DFT results

compound; space group; case; method; remark; result
gas-phase ion-pair formation e⁻ + TeMeCl → TeCl⁻ + CH3⁺ + e⁻; -; -; r2SCAN-D4//ωB97X-D3(BJ); not checked against measurements; 0 K thermochemical threshold energy 9.95 eV
elementary step CH3CHOH* + * → CH3CHO* + H* on Co(0001); -; -; rev-vdW-DF2; this method missed its lab check; ETS − EIS, with the adsorbed reactant as initial state 0.69 eV
a Si dangling bond (backed by three O) near the interface of SiO2 on Si(110); -; 4.3 Å into the amorphous SiO2 from interface 2; HISS; "one site in one model; the same calculation in HSE06 missed its lab check"; defect level (+1/0) above EV of silicon 1.08 eV
gaseous NiO(CO)3; -; -; ωB97M-V//ωB97X-D3(BJ); "the singlet is spin-contaminated, so the true gap may be twice this; a species has a lower, rearranged form"; S–T gap (E_singlet − E_triplet) 33.1 kJ/mol
H-terminated Si(110) (one H per surface Si atom); -; etch step (*Si)(*SiH)2SiH + H2(g) → (*Si)(*SiH)SiH2 + *SiH2 (H2 breaking the Si-Si chain bond), lateral cell size: 1.25 nm²; transition-state theory on rev-vdW-DF2//r2SCAN+rVV10; r2SCAN+rVV10 missed its lab check on barriers; "log10 of the rate of passage through the TS in s⁻¹ per free site from the gas-phase reactant at 1 Torr and 25 °C -42.7; log10 of the rate of passage through the TS in s⁻¹ per free site from the gas-phase reactant at 1 Torr and 250 °C -22.5; log10 of the rate of passage through the TS in s⁻¹ per free site from the gas-phase reactant at 1 Torr and 600 °C -11.7"
the gas-phase dissociative ionization e⁻ + SnEt2 → SnEt⁺ + C2H5 + 2 e⁻; -; -; ωB97M-V//ωB97X-D3(BJ); not checked against measurements; 0 K thermochemical threshold energy 8.81 eV
aqueous Si–O scission in a Si(OH)3-OSi(OH)3 cluster used to model SiO2 (H2O as the attacking species, H2PO4⁻ as the assisting anion); -; 3 additional explicit water molecules, 1 M etchant, associative mechanism; ωB97M-V/SMD//B3LYP-D4; this method missed its lab check; "gas-phase electronic energy component of the Gibbs free energy of activation at 25 °C 98.8 kJ/mol; ΔΔG‡_solv (continuum model, 25 °C) -30.1 kJ/mol; contribution of the zero-point energy change to the free energy of activation at 25 °C -6.1 kJ/mol; thermal enthalpy part of the Gibbs energy barrier at 25 °C -3.2 kJ/mol; contribution of the entropy of activation to ΔG‡ at 25 °C (−TΔS‡) 7.4 kJ/mol"
monoclinic hafnium(IV) oxide; P21/c; substitutional arsenic impurity at the hafnium site (AsHf), most stable configuration of each charge state; DFT-HSE06; not checked against measurements; "change in defect formation energy at -1.5% volumetric strain under hydrostatic deformation, charge state -1, Fermi level at the VBM 132 meV; change in defect formation energy at +1.5% volumetric strain under hydrostatic deformation, charge state -1, Fermi level at the VBM -114 meV; change in defect formation energy at -2% biaxial strain in the (001) plane for charge state -1, with the Fermi level at the VBM 173 meV; change in defect formation energy at +2% biaxial strain in the (001) plane for charge state -1, with the Fermi level at the VBM -208 meV; formation energy relative to the unstrained crystal at -1% strain under [100] uniaxial stress, charge -1, Fermi energy at the valence band edge 90 meV; formation energy relative to the unstrained crystal at +1% strain under [100] uniaxial stress, charge -1, Fermi energy at the valence band edge -92 meV"
fluorite calcium difluoride; -; substitutional copper impurity at the calcium site neighboring a vacant calcium site (CuCa–VCa), in the most stable geometry along its diffusion pathway; DFT-HSE06; "a rival form or path lies close; the supercell may bias an open shell's anisotropy; not checked against measurements"; "lowest eigenvalue of the elastic dipole tensor in charge state -2, with the Fermi level at the VBM (positive for lattice expansion) 4.7 eV; second-largest principal value of the elastic dipole tensor Pij at q = -2 with the Fermi level at the valence band edge (positive sign for expansion) 5.2 eV; maximum eigenvalue of the elastic dipole tensor Pij for q = -2 and EF = E_VBM (positive = expansive) 12.2 eV"
gas-phase reaction Pd(Me-amd)2 + H2O → Pd(OH)(Me-amd) + HMe-amd; -; Me-amd: N,N'-dimethylacetamidinato; ωB97M(2)//PBE0-D3(BJ); not checked against measurements; enthalpy change of the reaction at 298 K 143.2 kJ/mol
clean Mo(110) surface; -; "C atom (in C2H6Ga; bonded to 3 H and Ga) of the adsorbed product of the step GaMe3 → GaMe2* + Me*, surface coverage 0.89 nm⁻²"; r2SCAN ΔSCF on r2SCAN+rVV10 geometries; "not checked against measurements; the product may have lower forms"; "C 1s CLS (ref.: C bonded to 3 H and Ga in GaMe3 gas, WF of adsorbate-free surface added) -1.50 eV; initial-state part of the C 1s shift (relative to C bonded to 3 H and Ga in gaseous GaMe3, after adding the adsorbate-free surface's work function) 0.85 eV; final-state (screening) part of the C 1s shift (relative to C bonded to 3 H and Ga in gaseous GaMe3, after adding the adsorbate-free surface's work function) -2.35 eV"
a-In-Zn-O (In:Zn = 2:1) containing an Cl_i defect; -; where the charge -1 state is a chloride ion with Cl bound to one Zn at 2.35 Å and one In at 2.48 Å, Fermi energy at the conduction band edge, relative to half a Cl2 molecule; HSE06 (relaxed in HSE06); "a learned potential made the glass; not checked against measurements; one site in one model; includes a lasting rearrangement of the glass"; energy of formation for charge state -1 -0.23 eV
a-InGaZnO4 (low density, 4.75 g/cc); -; "Ga atom (bonded to 4 O; 2.79 Å from the defect) at an O vacancy holding one H (charge +1; as H on metal; the missing O was bonded to 1 In and 2 Ga; nearest metals In at 2.0 Å, Ga at 2.7 Å, Ga at 2.9 Å, Zn at 3.2 Å and Zn at 3.3 Å)"; DFT-r2SCAN; "such values missed their lab check; a learned potential made the glass; includes a lasting rearrangement of the glass"; "⁷¹Ga C_Q 30.8 MHz; ηQ 0.71"
an O vacancy holding one H in amorphous In-Ga-Zn oxide (In:Ga:Zn = 4:2:3); -; mean over sites; HISS; "a learned potential made the glass; not checked against measurements; leaves out sites that trap nothing, so probably too deep for the whole film; some of its traps are shallow in r2SCAN, and may ionise in a larger cell"; "Ec − ε(−/+) -0.54 eV; +1/-1 defect level depth below the conduction band edge (positive = below EC), after any hop to a lower-energy site in each charge state -0.62 eV"
Cu(CH3C(O)CHC(CH2)O)(acac) adsorbed on Cu(111); -; acac: acetylacetonate; rev-vdW-DF2; -; "minimum Cu(ads)-Cu(surf) bond distance 2.44 Å; shortest C–Cu bond length between adsorbate and surface 2.08 Å; shortest O–Cu bond length between adsorbate and surface 2.01 Å; longest C–C bond in the adsorbed species 1.51 Å; longest intra-adsorbate Cu-O bond length 2.11 Å; longest intra-adsorbate C-O bond length 1.31 Å"
extra Cs atom in OSG (SiCOH) in which one quarter of the bridges are CH2; -; charge state +1, ground-state site in each structural model, averaged over models; DFT-r2SCAN; "this method missed its lab check; the glass is a bond-switching model"; nearest-neighbour distance from Cs 3.00 Å
low quartz (silicon(IV) oxide); -; substitutional nitrogen impurity at the oxygen site neighboring a substitutional phosphorus impurity at the silicon site (NO–PSi), charge +1, spin 1/2, about C1 symmetry, nucleus: O with 2 Si at 1.60 to 1.62 Å, 2.69 Å from the atom with the most spin; DFT-HSE06; -; Np↑ − Np↓ in the atom's PAW sphere 0.033 electrons
gaseous Hf(CH3)F3; -; -; ωB97X-D3(BJ); -; electric dipole magnitude 1.08 D
CH2NHC on Ni(111); -; -; rev-vdW-DF2; -; "shortest C–Ni bond length between adsorbate and surface 1.82 Å; shortest N–Ni bond length between adsorbate and surface 2.15 Å; longest intra-adsorbate C-N bond length 1.47 Å; intramolecular N–H bond length of the adsorbed species 1.02 Å; intramolecular C–H bond length of the adsorbed species 1.10 Å"
amorphous 2:1:3 indium-gallium-zinc oxide; -; "Zn atom (bonded to 4 O; 3.62 Å from the defect) at an O vacancy holding two H (charge 0; as two H on metals; the missing O was bonded to 1 In and 2 Zn; nearest metals Zn at 2.2 Å, In at 2.2 Å, Zn at 2.4 Å, In at 2.9 Å and Zn at 3.2 Å)"; HSE06 on r2SCAN geometries; "such values missed their lab check; a learned potential made the glass"; ⁶⁷Zn C_Q 20.5 MHz
reactant complex of the gas-phase reaction HfCpCl3 + Si(OH)(OSiH3)3 → Hf(OSi(OSiH3)3)CpCl2 + HCl; -; "singlet; second reactant: a molecular model of a lone silanol; surface modeled: silica"; PW6B95-D3(BJ)//ωB97X-D3(BJ); not checked against measurements; 298 K enthalpy referenced to the isolated reactants -68.0 kJ/mol
Ge; Fd-3m; interstitial K at the intrinsic stacking fault on (111), charge +1, relative to its lowest site in the bulk; r2SCAN (VASP); not checked against measurements; "site energy at 1.6 Å from the fault center with 6 Ge neighbors -1.280 eV; site energy at 4.5 Å from the fault center with 10 Ge neighbors -0.015 eV; site energy at 5.3 Å from the fault center with 10 Ge neighbors -0.011 eV; site energy at 11.1 Å from the fault center with 10 Ge neighbors 0.001 eV"
clean (001) face of TiSi2 in the C54 structure; -; Zr atom (bonded to 4 Cl, and to 2 Si and 2 Ti of the surface) of intact adsorbed ZrCl4, surface coverage 0.64 nm⁻²; r2SCAN on r2SCAN+rVV10 geometries; "the thin slab distorts; the surface is metastable, as it has a lower form; partly dissociated, with a bond stretched by over 18%"; "initial-state Bader charge of Zr (no core hole) 1.66 e; Zr Bader charge (core-hole state, incl. hole charge) 1.25 e; adsorbate Bader electron gain in the core-hole state (overstates charge transfer) 1.28"
Sn-substituted ZrO2 (monoclinic, P21/c) with a Sn cation fraction of 3.12%; -; stress-free, Zr31SnO64 SQS supercell, one configuration; r2SCAN+rVV10; -; "lattice parameter β of the monoclinic cell 99.1 °; volume per cation site 35.02 Å3"
F-43m 3C-SiC with Te impurities filling 6.25% of the Si sites (N_Te = 3.0×10²¹ cm⁻³); -; periodic dopants in the neutral charge state, lattice vectors of the r2SCAN-relaxed undoped host, spin-orbit effects omitted; DFT-r2SCAN; the same calculation in HSE06 missed its lab check; "calculated band-gap change ΔEg for jellium electron doping of the pure host to the same carrier concentration -0.056 eV; electron effective mass from the plasma frequency (undoped host in jellium, same n) 0.461 mₑ; Drude plasma frequency of the pristine host with the same electron concentration and a uniform compensating background 4.25 eV"
the gas-phase dissociative electron attachment e⁻ + SnCl2(thf) → SnCl(thf) + Cl⁻; -; thf: tetrahydrofuran; r2SCAN-D4//ωB97X-D3(BJ); not checked against measurements; 0 K thermochemical threshold energy 0.59 eV
clean W(110) surface; -; "reaction [C2H5O]* + Hf(NMe2)4 → NMe2* + [C2H5O]Hf(NMe2)3 (Hf(NMe2)4 = tetrakis(dimethylamido)hafnium) at a full inhibitor layer of ethanol (bound by EtOH → C2H5O* + ½ H2; 6.7 per nm²), less one molecule per cell,, 1.48 nm² periodic slab model"; optB88-vdW//r2SCAN+rVV10; "not checked against measurements; from a constrained structure, not a true saddle; the reference layer relaxed to a lower form"; transition-state energy referenced to the reactants at infinite separation 2.87 eV
gas-phase ion-pair formation e⁻ + HfH(iPr)3 → Hf(iPr)3⁺ (rearranged) + H⁻ + e⁻; -; -; ωB97M-V//ωB97X-D3(BJ); not checked against measurements; 0 K thermochemical threshold energy 7.76 eV
the gas-phase dissociative ionization e⁻ + GaH3(thf) → GaH2(thf)⁺ + H + 2 e⁻; -; thf: tetrahydrofuran; B2GP-PLYP-D3(BJ)//ωB97X-D3(BJ); not checked against measurements; 0 K thermochemical threshold energy 8.60 eV
zinc blende ZnO with Sr on 16.7% of the cation sites; -; stress-free, one quasi-random Zn40Sr8O48 cell; DFT-PBEsol; not checked against measurements; a-axis lattice constant 4.683 Å
PtI2* → PtI* + I* step on the Si-terminated PtSi(011) slab (axes b < a < c); -; -; r2SCAN+rVV10//rev-vdW-DF2; this method puts whole depositions too far uphill; reaction energy for separately adsorbed reactants and products -0.09 eV
the second transition state in the aqueous cleavage of the Hf-O bond of Hf(OH)3-OAl(OH)2(H2O) (a cluster model of doped or mixed HfO2) by F⁻; -; "3 further explicit waters, etchant at 1 mol/L, a path on which the metal first binds the new group; at this point: Hf-O breaks"; ωB97M-V/SMD//B3LYP-D4; -; "Hf(central)–O(leaving) Wiberg index 0.05; intrinsic atomic orbital (IAO) charge on the Hf center 1.80 e; IAO partial charge of the leaving oxygen atom -0.93 e"